Calculated properties

ZrNiIrSn [F-43m], 119Sn Mössbauer spectrum by r2SCAN -> isomer shift at Sn nuclei (CaSnO3 or SnO2 standard) 1.22 mm/s, Mössbauer quadrupole splitting of tin 0.00 mm/s
Na3FeSn3S8 [#166] by r2SCAN -> principal EFG component Vzz at the Na site -0.43 ×10²¹ V/m², EFG asymmetry parameter η at the Na site 0.01, Na NQCC (absolute value) 1.08 MHz, highest NQR transition frequency for Na 0.539 MHz, principal EFG component Vzz at the Fe site 6.37 ×10²¹ V/m², EFG asymmetry parameter η at the Fe site 0.17
KSc(SeO3)2 [#186] by r2SCAN -> principal EFG component Vzz at the K site 0.82 ×10²¹ V/m², EFG asymmetry parameter η at the K site 0.00, K NQCC (absolute value) 1.19 MHz, highest NQR transition frequency for K 0.596 MHz, principal EFG component Vzz at the Sc site 1.34 ×10²¹ V/m², EFG asymmetry parameter η at the Sc site 0.00
Sc5N4 [R-3m] by r2SCAN -> minimum scandium–nitrogen bond distance d_min 2.15 Å
K2GeF6 (potassium germanium fluoride) [#164] by r2SCAN -> bulk modulus 34 GPa
Mg4CuIn3 [#123] by r2SCAN -> ωp 8.10 eV, r.m.s. Fermi speed 12.1 ×10⁵ m/s, figure of merit ρ0λ 9.71 ×10⁻¹⁶ Ω m², minimum plasma energy ħω_p 7.42 eV, maximum plasma frequency 8.42 eV, ρ0λ along the best axis 9.25 ×10⁻¹⁶ Ω m²
Pd3AuSb6Te2 [#148] by r2SCAN -> ωp 3.83 eV, r.m.s. Fermi speed 5.40 ×10⁵ m/s, figure of merit ρ0λ 19.3 ×10⁻¹⁶ Ω m², minimum plasma energy ħω_p 3.75 eV, maximum plasma frequency 3.88 eV, ρ0λ along the best axis 18.7 ×10⁻¹⁶ Ω m²
Y3Au2In9 [Immm] by r2SCAN -> n(Y 4d) per atom summed over filled states 2.1, centroid of the occupied Y 4d PDOS (EF = 0) -2.14 eV, n(Au 5d) per atom summed over filled states 9.6, centroid of the occupied Au 5d PDOS (EF = 0) -5.26 eV, n(In 5s) per atom summed over filled states 1.1, centroid of the occupied In 5s PDOS (EF = 0) -6.14 eV
Sc2Pt2Ga3Sn [#8] by r2SCAN -> formation energy -0.88 eV/atom
LaCuSi [#109] by r2SCAN -> bulk modulus 86 GPa
ScNiGe3 [#65] by r2SCAN -> Sc 3d projected DOS at the Fermi level (states/eV per Sc atom) 0.57, Ni 3d projected DOS at the Fermi level (states/eV per Ni atom) 0.24, Ge 4s projected DOS at the Fermi level (states/eV per Ge atom) 0.020, Ge 4p projected DOS at the Fermi level (states/eV per Ge atom) 0.13
KBaHgBi [#216] by r²SCAN+rVV10 shifted to the HSE06 gap -> long-wavelength limit of the optical refractive index n∞ 4.02, ε_inf 16.2, index of refraction n for 589 nm light 3.75, photon energy hν at the 1 per micron onset of direct absorption 1.34 eV, theoretical absorption onset relative to the band gap 0.29 eV, photon energy hν at the 10 per micron onset of direct absorption 1.34 eV
CoRuIr2 [#139] by r2SCAN -> interband ε2 at 0.5 eV 86, interband ε2 at 0.75 eV 61, interband ε2 at 1 eV 58, interband ε2 at 1.25 eV 57, interband ε2 at 1.5 eV 51, interband ε2 at 2 eV 46
Al2VO(BO3)2 [#155] by HSE06 -> theoretical direct band gap 3.63 eV
KTcCl5 [#2] by r²SCAN+rVV10 -> principal EFG component Vzz at the K site 0.91 ×10²¹ V/m², EFG asymmetry parameter η at the K site 0.47, K NQCC (absolute value) 1.32 MHz, highest NQR transition frequency for K 0.685 MHz
ZrCu3 [#59] by r2SCAN -> CIELAB lightness L* 76, CIELAB a* 3, CIE 1976 b* coordinate -2, C* (CIELAB color) 3